DFT-LDA predicts that B2 VRu in Pm-3m (under uniaxial strain of +1.5% in the [111] direction) has a D(E) averaged from about 0.2 eV below to about 0.2 eV above E$_{F}$ of 1.569 states/eV per atom, a mean Fermi velocity ⟨v$_{F}$⟩ of 3.100 10⁵ m/s, a strain-induced change in total energy of 2.384 meV/atom and a stress along the uniaxial loading direction (positive for tension) of 4.211 GPa.